Calculated properties

Within PBEsol+DMFT, MnFeNi$_4$GaSi (P4/mmm, no. 123) (m/n superlattice, m = 1, n = 1) is found to have a largest paramagnetic-state d-shell local moment at long times of 3.350 μ_B and a maximum instantaneous local moment of a d shell of 3.534 μ_B.